## o-hafnia (space group Pca21), Al–Ta complex (Al_Hf–Ta_Hf), charge +1, spin 1/2, about C1 symmetry, nucleus: O with 3 Hf at 2.02 to 2.22 Å, 2.68 Å from the atom with the most spin
DD-PBE0 on HSE06 geometries results
remark: the electron may be partly the host's own
isotropic ¹⁷O hyperfine coupling a: -10.3 MHz
axial ¹⁷O hyperfine coupling b (A∥ = a + 2b): -9.63 MHz
quadrupole coupling eQVzz/h of ¹⁷O: 1.87 MHz
net spin on the atom (in its Voronoi cell): 0.054 electrons

## alpha-aluminum oxide, Ga–vacancy complex (Ga_Al–V_Al), charge 0, spin 3/2, about C1 symmetry, nucleus: O with 3 Al at 1.87 to 1.94 Å, 3.23 Å from the atom with the most spin
DD-PBE0 on HSE06 geometries results
remark: a state with opposed spins is lower; the ground state is unsure
isotropic ¹⁷O hyperfine coupling a: -18.2 MHz
axial ¹⁷O hyperfine coupling b (A∥ = a + 2b): -42.3 MHz
quadrupole coupling eQVzz/h of ¹⁷O: -13.9 MHz
net spin on the atom (in its Voronoi cell): 0.819 electrons